optB88-vdW//rev-vdW-DF2 predicts that the reaction AlH(acac)* → Al(acac)* + H* on Al/Rh-terminated RhAl(110) (acac: acetylacetonate) (remark: this method puts whole depositions too far uphill) has a reaction energy with each species adsorbed separately of -0.01 eV.
r²SCAN+rVV10//rev-vdW-DF2 predicts that the CCCCC* → CCCC* + C* step on silicon-terminated C54-TiSi2(111) (remark: not checked against measurements; the surface itself rearranges) has a reaction energy with each species adsorbed separately of 0.53 eV.
RPBE//rev-vdW-DF2 gives Ir(CH2CHCH2)(CO)* → Ir(CH2CHCH2)* + CO* on Ir(211) (remark: this method puts whole depositions too far uphill) a reaction energy with each species adsorbed separately of -0.40 eV.
rev-vdW-DF2 predicts that the elementary step SiHBr* → SiH* + Br* on Si-terminated MoSi2(10-11) (hexagonal phase) (remark: not checked against measurements; the surface itself rearranges) has a reaction energy with each species adsorbed separately of -0.58 eV.